Calculated properties

ZrCoSi3 [Cmmm], v_Co^{0}, 50-atom cell
functional: HISS
density of states within about 0.4 eV of the Fermi level: 0.210 states/eV per atom